First-principles data

formula	space group	functional	remark	formation energy [eV/atom]	experiment
AgAuF6	R-3	WC	doubtful: it relaxed to a cell whose proportions differ from the given one's by over 8%	-1.12	-
BiK2Li4Sb	Pmm2	PBEsol+D3(BJ)	doubtful: it relaxed to a cell whose proportions differ from the given one's by over 8%	-0.57	-
CaZnGa2	Cmcm	DFT-PBEsol	-	-0.39	-
HgMgS2	Pmc21	DFT (LDA)	-	-0.90	-
GaInAsSb	P3m1	LAK	doubtful: it includes the strain energy of another functional's geometry	-0.33	-
NiPt2Ti	P4/mmm	SevenNet-l3i5 (machine-learned potential)	-	-0.76	-
Mg4S2SeTe	Amm2	SCAN	-	-1.40	-
calcium disulfide	I4/mcm	DFT-PBEsol	-	-1.45	-
Ba6Ca3MgSr2	Imm2	PET-OMAD-S (machine-learned potential)	-	0.03	-
Y2CoCuC	P4/mmm	rSCAN	-	-0.36	-
PdS2V	R-3m	SOGGA	-	-0.78	-
Cd4SSe5Zn2	P3m1	PET-OMat-S (machine-learned potential)	-	-0.64	-
As2B2InSb	Imm2	PET-OMAD-S (machine-learned potential)	-	0.20	-
TiPd2Sn	P4/mmm	vdW-DF-cx	-	-0.58	-
AlCl4Zn	P-1	rVV10	-	-1.48	-
AlCu2	I4/mmm	SevenNet-0 (machine-learned potential)	-	-0.22	AlCu2 (γ): formation enthalpy -68.9 kJ/mol, or -0.238 eV/atom